Simulation summary

the reaction cod* → cyclo[CCH2CH2CHCHCH2CH2CH]* + H* on Ru(0001), cod: 1,5-cyclooctadiene
functional: optB88-vdW//rev-vdW-DF2
remark: the same calculation in rev-vdW-DF2 missed its lab check
activation energy (E_a) relative to the adsorbed reactant state: 0.20 eV
apparent activation energy relative to the gas-phase reactant: -1.84 eV

the reaction H2O* → OH* + H* on Rh(111) precovered with 7.0 Cl per nm², 1.01 nm² cell
functional: RPBE//rev-vdW-DF2
activation energy (E_a) relative to the adsorbed reactant state: 1.63 eV
transition-state energy relative to the separately adsorbed products: 0.49 eV
apparent activation energy relative to the gas-phase reactant: 1.55 eV
TS energy shift, covered minus clean surface, gas-referenced: 0.62 eV

cyclo[CH2CH2CH2CHCHCH]* → chd* + H* on Mo(111), chd: 1,3-cyclohexadiene
functional: optB88-vdW//rev-vdW-DF2
remark: the same calculation in rev-vdW-DF2 missed its lab check
activation energy (E_a) relative to the adsorbed reactant state: 0.27 eV

the reaction Si2H6* → SiH3SiH2* + H* on Si-terminated tetragonal MoSi2(112) precovered with 16.9 Si per nm², 1.24 nm² cell
functional: RPBE//rev-vdW-DF2
remark: the surface itself rearranges; the layer rearranges into a lower form than its reference; the layer has a lower arrangement that the search missed; counts from the reactant's rearranged layer; the reactant is unbound in this method, so this means little
activation energy (E_a) relative to the adsorbed reactant state: 0.46 eV

reaction Ir(acac)* → Ir* + acac* on Ir(211), acac: acetylacetonate
functional: rev-vdW-DF2
remark: this method missed its lab check; the saddle is mainly another motion than the bond's breaking
activation energy (E_a) relative to the adsorbed reactant state: 0.61 eV

the reaction Al(C2H5)(Cp)* → Al(C2H5)* + (Cp)* on Al/Co-terminated CoAl(110)
functional: r2SCAN+rVV10//rev-vdW-DF2
remark: the same calculation in rev-vdW-DF2 missed its lab check; the slab's lower magnetic state isn't used
activation energy (E_a) relative to the adsorbed reactant state: 0.60 eV

the reaction AlH2I* → AlHI* + H* on Al-terminated Al3Ti(110)
functional: rev-vdW-DF2
remark: this method missed its lab check
activation energy (E_a) relative to the adsorbed reactant state: 0.42 eV
apparent activation energy relative to the gas-phase reactant: -1.64 eV